Simulation summary

C16H7CuN9 (P-1) was studied in r²SCAN+rVV10, where its electron density of states mass equals 17 m_e, its effective density of conduction states at 300 K equals 1.7e+21 per cm³, its distance to the next conduction band of its spin equals 0.00 eV, its distance to the conduction bottom of the other spin equals 1.24 eV, its hole mass equals 7.5 m_e and its hole density of states mass equals 4.5 m_e.
Within r²SCAN+U, NiNb2O6 (C2/m) is found to have an electron density of states mass of 3.9 m_e, an effective density of conduction states at 300 K of 1.9e+20 per cm³, a distance to the next conduction band of its spin of 0.29 eV, a hole mass of 2.1 m_e, a hole density of states mass of 4.3 m_e and an effective density of valence states at 300 K of 2.3e+20 per cm³.
Within r²SCAN+U, Rb2Co(H2P2O7)2·2H2O (P-1) is found to have an electron density of states mass of 17 m_e, an effective density of conduction states at 300 K of 1.7e+21 per cm³, a distance to the next conduction band of its spin of 0.90 eV, a distance to the conduction bottom of the other spin of 0.87 eV, a hole density of states mass of 17 m_e and an effective density of valence states at 300 K of 1.7e+21 per cm³.
C13H9NO2 (P21) was studied in r²SCAN+rVV10, where its electron density of states mass equals 9.5 m_e, its effective density of conduction states at 300 K equals 7.3e+20 per cm³, its distance to the next conduction band equals 0.00 eV, its hole mass equals 23 m_e, its hole density of states mass equals 17 m_e and its effective density of valence states at 300 K equals 1.7e+21 per cm³.
Within r²SCAN+rVV10, ordered Cs0.5Rb0.5CaBi (P4mm) is found to have an electron density of states mass of 0.19 m_e, an effective density of conduction states at 300 K of 2.1e+18 per cm³, a distance to the next conduction band of 0.70 eV, a hole mass of 3.1 m_e, a hole density of states mass of 9.0 m_e and an effective density of valence states at 300 K of 6.8e+20 per cm³.
C2H8NO6P (P21/c) was studied in r²SCAN+rVV10, where its electron density of states mass equals 20 m_e, its effective density of conduction states at 300 K equals 2.3e+21 per cm³, its distance to the next conduction band equals 0.00 eV, its hole mass equals 13 m_e, its hole density of states mass equals 10 m_e and its effective density of valence states at 300 K equals 8.1e+20 per cm³.
Sr2CePaO6 (P21/c) was studied in r²SCAN, where its electron density of states mass equals 14 m_e, its effective density of conduction states at 300 K equals 1.3e+21 per cm³, its distance to the next conduction band of its spin equals 0.00 eV, its distance to the conduction bottom of the other spin equals 0.01 eV, its hole density of states mass equals 29 m_e and its effective density of valence states at 300 K equals 4e+21 per cm³.
Li2ZnGe (F-43m) was studied in r²SCAN, where its electron density of states mass equals 0.95 m_e, its effective density of conduction states at 300 K equals 2.3e+19 per cm³, its distance to the next conduction band equals 0.60 eV, its hole mass equals 0.14 m_e, its hole density of states mass equals 1.0 m_e and its effective density of valence states at 300 K equals 2.7e+19 per cm³.
CaPb2As2O6 (C2/m) was studied in r²SCAN, where its electron density of states mass equals 1.0 m_e, its effective density of conduction states at 300 K equals 2.7e+19 per cm³, its distance to the next conduction band equals 0.53 eV, its hole mass equals 0.92 m_e, its hole density of states mass equals 1.6 m_e and its effective density of valence states at 300 K equals 4.9e+19 per cm³.
La3TiO4Cl5 (Pnma) was studied in r²SCAN, where its electron density of states mass equals 4.9 m_e, its effective density of conduction states at 300 K equals 2.7e+20 per cm³, its distance to the next conduction band equals 0.00 eV, its hole mass equals 1.9 m_e, its hole density of states mass equals 1.8 m_e and its effective density of valence states at 300 K equals 5.8e+19 per cm³.
Cs2Cu2HfTe4 (C222) was studied in r²SCAN+rVV10, where its electron density of states mass equals 0.56 m_e, its effective density of conduction states at 300 K equals 1e+19 per cm³, its distance to the next conduction band equals 0.50 eV, its hole mass equals 1.1 m_e, its hole density of states mass equals 1.2 m_e and its effective density of valence states at 300 K equals 3.1e+19 per cm³.
Within r²SCAN, HgInF6 (P-1) is found to have an electron density of states mass of 17 m_e, an effective density of conduction states at 300 K of 1.7e+21 per cm³, a distance to the next conduction band of its spin of 3.00 eV, a hole mass of 4.0 m_e, a hole density of states mass of 4.9 m_e and an effective density of valence states at 300 K of 2.8e+20 per cm³.
C15H10BrClO3S (P-1) was studied in r²SCAN+rVV10, where its electron density of states mass equals 7.8 m_e, its effective density of conduction states at 300 K equals 5.4e+20 per cm³, its distance to the next conduction band equals 0.01 eV, its hole mass equals 5.5 m_e, its hole density of states mass equals 5.5 m_e and its effective density of valence states at 300 K equals 3.2e+20 per cm³.
Within r²SCAN, YBiSn2O7 (Imma) is found to have an electron density of states mass of 0.54 m_e, an effective density of conduction states at 300 K of 9.8e+18 per cm³, a distance to the next conduction band of 1.16 eV, a hole mass of 1.4 m_e, a hole density of states mass of 1.5 m_e and an effective density of valence states at 300 K of 4.6e+19 per cm³.
Within r²SCAN+rVV10, TbHI2 (R3m) is found to have an electron density of states mass of 3.7 m_e, an effective density of conduction states at 300 K of 1.8e+20 per cm³, a distance to the next conduction band of 0.56 eV, a hole mass of 1.1 m_e, a hole density of states mass of 1.8 m_e and an effective density of valence states at 300 K of 5.8e+19 per cm³.
Within r²SCAN, K2Pd(CN)4 (P21/c) is found to have an electron density of states mass of 4.0 m_e, an effective density of conduction states at 300 K of 2e+20 per cm³, a distance to the next conduction band of 0.00 eV, a hole mass of 6.0 m_e, a hole density of states mass of 12 m_e and an effective density of valence states at 300 K of 9.9e+20 per cm³.
Within r²SCAN, Li3HfV2S6 (C2/m) is found to have an electron density of states mass of 13 m_e, an effective density of conduction states at 300 K of 1.1e+21 per cm³, a distance to the next conduction band of its spin of 0.82 eV, a hole mass of 2.8 m_e, a hole density of states mass of 2.8 m_e and an effective density of valence states at 300 K of 1.2e+20 per cm³.
C15H12F2O2 (P-1) was studied in r²SCAN+rVV10, where its electron density of states mass equals 11 m_e, its effective density of conduction states at 300 K equals 9.4e+20 per cm³, its distance to the next conduction band equals 0.04 eV, its hole mass equals 15 m_e, its hole density of states mass equals 12 m_e and its effective density of valence states at 300 K equals 1.1e+21 per cm³.
Within r²SCAN+rVV10, Rb3K4AgCl8 (C2/m) is found to have an electron density of states mass of 0.50 m_e, an effective density of conduction states at 300 K of 9e+18 per cm³, a distance to the next conduction band of 1.81 eV, a hole mass of 15 m_e, a hole density of states mass of 15 m_e and an effective density of valence states at 300 K of 1.5e+21 per cm³.
CaY4S7 (Cm) was studied in r²SCAN, where its electron density of states mass equals 0.76 m_e, its effective density of conduction states at 300 K equals 1.7e+19 per cm³, its distance to the next conduction band equals 0.42 eV, its hole mass equals 0.80 m_e, its hole density of states mass equals 1.1 m_e and its effective density of valence states at 300 K equals 3e+19 per cm³.
Na3HoBr6 (R3) was studied in r²SCAN+rVV10, where its electron density of states mass equals 7.6 m_e, its effective density of conduction states at 300 K equals 5.3e+20 per cm³, its distance to the next conduction band equals 0.02 eV, its hole mass equals 4.2 m_e, its hole density of states mass equals 4.5 m_e and its effective density of valence states at 300 K equals 2.4e+20 per cm³.
Within r²SCAN, RbOH·H2O (Cmc21) is found to have an electron density of states mass of 0.45 m_e, an effective density of conduction states at 300 K of 7.6e+18 per cm³, a distance to the next conduction band of 2.58 eV, a hole mass of 11 m_e, a hole density of states mass of 22 m_e and an effective density of valence states at 300 K of 2.7e+21 per cm³.
CdF2·2H2O (C2/m) was studied in r²SCAN+rVV10, where its electron density of states mass equals 0.49 m_e, its effective density of conduction states at 300 K equals 8.6e+18 per cm³, its distance to the next conduction band equals 4.52 eV, its hole mass equals 4.0 m_e, its hole density of states mass equals 4.1 m_e and its effective density of valence states at 300 K equals 2.1e+20 per cm³.
Within r²SCAN, langasite-type Ca3Al3TaSi2O14 is found to have an electron density of states mass of 5.3 m_e, an effective density of conduction states at 300 K of 3.1e+20 per cm³, a distance to the next conduction band of 0.20 eV, a hole mass of 5.2 m_e, a hole density of states mass of 8.8 m_e and an effective density of valence states at 300 K of 6.6e+20 per cm³.
NaTl2TiF6 (I4/mmm) was studied in r²SCAN+U, where its electron density of states mass equals 0.35 m_e, its effective density of conduction states at 300 K equals 5.3e+18 per cm³, its distance to the next conduction band of its spin equals 0.24 eV, its distance to the conduction bottom of the other spin equals 0.08 eV, its hole mass equals 21 m_e and its hole density of states mass equals 14 m_e.
Within r²SCAN+U, MgFeF4 (C2/c) is found to have an electron density of states mass of 1.3 m_e, an effective density of conduction states at 300 K of 3.8e+19 per cm³, a distance to the next conduction band of its spin of 0.18 eV, a hole density of states mass of 23 m_e, an effective density of valence states at 300 K of 2.8e+21 per cm³ and a distance to the next valence band of its spin of 0.00 eV.
Within r²SCAN, Rb5Zr4F21 (P21) is found to have an electron density of states mass of 16 m_e, an effective density of conduction states at 300 K of 1.7e+21 per cm³, a distance to the next conduction band of 0.00 eV, a hole density of states mass of 23 m_e, an effective density of valence states at 300 K of 2.8e+21 per cm³ and a distance to the next valence band of 0.00 eV.
Co3B7O13Br (F222) was studied in r²SCAN+U, where its electron density of states mass equals 25 m_e, its effective density of conduction states at 300 K equals 3.1e+21 per cm³, its distance to the next conduction band of its spin equals 0.01 eV, its hole mass equals 9.6 m_e, its hole density of states mass equals 8.8 m_e and its effective density of valence states at 300 K equals 6.6e+20 per cm³.
C18H42N4O4 (P-1) was studied in r²SCAN+rVV10, where its electron density of states mass equals 4.2 m_e, its effective density of conduction states at 300 K equals 2.2e+20 per cm³, its distance to the next conduction band equals 0.16 eV, its hole mass equals 44 m_e, its hole density of states mass equals 18 m_e and its effective density of valence states at 300 K equals 1.9e+21 per cm³.
Within r²SCAN+rVV10, C12H9BrN2 (P-1) is found to have an electron density of states mass of 4.3 m_e, an effective density of conduction states at 300 K of 2.2e+20 per cm³, a distance to the next conduction band of 0.26 eV, a hole mass of 13 m_e, a hole density of states mass of 14 m_e and an effective density of valence states at 300 K of 1.3e+21 per cm³.
Within r²SCAN+rVV10, Sr2ZnP2 (Ibam) is found to have an electron density of states mass of 0.75 m_e, an effective density of conduction states at 300 K of 1.6e+19 per cm³, a distance to the next conduction band of 0.20 eV, a hole mass of 0.72 m_e, a hole density of states mass of 1.1 m_e and an effective density of valence states at 300 K of 2.7e+19 per cm³.
Na2OsCl6 (R-3) was studied in r²SCAN+rVV10, where its electron density of states mass equals 9.0 m_e, its effective density of conduction states at 300 K equals 6.7e+20 per cm³, its distance to the next conduction band of its spin equals 0.01 eV, its hole mass equals 10 m_e, its hole density of states mass equals 9.6 m_e and its effective density of valence states at 300 K equals 7.4e+20 per cm³.